## LiCu4Mg5(SO4)5F5 [P-1]
r2SCAN results
depth of the self-trapped hole's level: 2.92 eV
hole self-trapping energy: 1.69 eV

## Ti16Ru15Ag [Fm-3m]
r2SCAN results
bulk modulus: 222 GPa

## Ag3PbZn2O6 [C2/m]
r2SCAN results
magnetic moment: 0.00 μB per atom

## G-phase Hf6Pd16Si7, (3 1 1) facet
r2SCAN results
surface energy: 1.92 J/m²

## D024 HfPd3 [P63/mmc], (0001) surface
learned potential, on a structure that it relaxed and DFT didn't results
adsorption energy of H by a learned potential, on a structure that it relaxed and DFT didn't: -0.64 eV
adsorption energy of CO by a learned potential, on a structure that it relaxed and DFT didn't: -0.90 eV
adsorption energy of H less that of CO by a learned potential, on a structure that it relaxed and DFT didn't: 0.25 eV

## CsZr4N5 [R-3m]
r2SCAN, for its lowest face results
work function: 2.18 eV

## Ti5N4 [I4/m]
PBEsol results
volume: 10.3 Å³ per atom

## NdNi2Si2 [I4/mmm]
r2SCAN results
formation energy: -0.82 eV per atom

## AlSi6 [P-3m1]
a learned potential, on slabs that it relaxed and DFT didn't results
mean surface energy of the equilibrium shape, from slabs that a learned potential relaxed and DFT didn't: 1.17 J/m²
share of the equilibrium shape on its main form of face, from slabs that a learned potential relaxed and DFT didn't: 37 %
flatness of the equilibrium shape, from slabs that a learned potential relaxed and DFT didn't: 1.5
elongation of the equilibrium shape, from slabs that a learned potential relaxed and DFT didn't: 1
sphericity of the equilibrium shape, from slabs that a learned potential relaxed and DFT didn't: 0.90

## Ni3Mn3V4O16 [C2221]
r2SCAN+U results
remark: the magnetic order is undecided
magnetic moment: 0.42 μB per atom

## HoPaO4 [I41/amd]
r2SCAN results
electronic permittivity by r2SCAN: 5.02

## Ba2Zr6N9 [P-31m], (0001) surface
PBEsol results
surface energy: 0.54 J/m²

## Sc2MoO6 [P2/c]
r2SCAN results
bulk modulus: 184 GPa

## CuAgAu2 [P4/mmm], (1 0 2) facet
the study of adsorption in HSE06 (starting from r2SCAN's structures) results
adsorption energy of O by HSE06: 2.06 eV
adsorption energy of OH by HSE06: 0.63 eV
adsorption energy of O less that of OH by HSE06: 1.43 eV

## ordered CdTe0.125S1.875 [R3]
r2SCAN+rVV10 results
volume: 21.6 Å³ per atom

## Ra3SiO [Pnma]
r2SCAN+rVV10 results
calculated band gap: 0.55 eV

## MoN [P63/mmc]
r2SCAN results
density: 9.14 g/cm³
cohesive energy: 5.71 eV/atom
states at Fermi level: 0.34 per eV per atom
lab value: MoN (phase not stated): density = 9180 kg/m³

## KTeO3 [Fm-3m]
r2SCAN+rVV10 results
formation energy: -1.42 eV per atom

## GeSeS [P42/nmc]
r2SCAN+D4 results
density: 4.06 g/cm³
energy above competing phases: 23 meV/atom
lab value: GeSeS (β): density = 3.6 g/cm³ (after shock compression)

## Na2W2O7 [Cmce], fluorine atom occupying an oxygen lattice site (F_O)
the study of a defect in HSE06 (on r2SCAN's structures) results
dopant donor level below the conduction-band bottom, by HSE06: 1.93 eV
defect's acceptor level by HSE06, above the valence-band top: 4.95 eV
defect's deepest level by HSE06, from the nearer band edge: 1.93 eV

## Hf2RuSb2 [P-4m2]
r2SCAN results
density: 10.21 g/cm³
energy above competing phases: 103 meV/atom
cohesive energy: 5.37 eV/atom
states at Fermi level: 0.17 per eV per atom

## Co6AlSi [P4/mmm]
r2SCAN results
largest atomic moment: 1.95 μB
magnetisation: 1.20 T
size of the spin polarisation at Fermi level: 24 %
lead of parallel spins over the best other order: 151 meV per magnetic atom

## Ba2BiRhO5 [Ima2]
r2SCAN+rVV10 results
density: 7.64 g/cm³
energy above competing phases: 76 meV/atom
cohesive energy: 4.99 eV/atom

## Na2SrV4O12 [P4/nbm]
HSE06 results
calculated least direct gap: 4.75 eV
density: 3.10 g/cm³
energy above competing phases: -16 meV/atom